[r2SCAN meta-GGA] Rb2BaPt2(CN)8 (P4/mmm): conduction-band effective mass parallel to the ab plane = 1.1 mₑ, electron effective mass along c = 0.24 mₑ
[r2SCAN meta-GGA] CeHSe (P63/mmc): conduction-band effective mass parallel to the ab plane = 0.97 mₑ, electron effective mass along c = 0.89 mₑ
[r2SCAN meta-GGA] BaSrHfZrO6 (P21): electron effective mass along the b axis = 0.44 mₑ, electron effective mass along the a axis = 0.49 mₑ, electron effective mass along c = 1.9 mₑ
[r2SCAN meta-GGA] RuPS (P21): electron eff. mass (6° off the (100) normal) = 0.89 mₑ, electron effective mass along the b axis = 3.4 mₑ, effective electron mass at 6° to the c direction = 4.5 mₑ
[r²SCAN+rVV10] RbAgSe4 (P212121): electron effective mass along the a axis = 0.42 mₑ, electron effective mass along c = 1.5 mₑ, electron effective mass along the b axis = 2.0 mₑ
[r²SCAN+rVV10] FrCl3 (Pnma): electron effective mass along c = 16 mₑ, electron effective mass along the a axis = 17 mₑ, electron effective mass along the b axis = 29 mₑ
[r²SCAN+rVV10] C15H16N2O (Cc): effective electron mass at 16° to the c direction = 1.8 mₑ, electron eff. mass (16° off the (100) normal) = 4.4 mₑ, electron effective mass along the b axis = 8.1 mₑ
[r2SCAN meta-GGA] Y2Sc4C3S3 (C2/c): electron effective mass along the a axis = 0.23 mₑ, electron effective mass along the b axis = 0.26 mₑ, electron effective mass perpendicular to the ab plane = 0.77 mₑ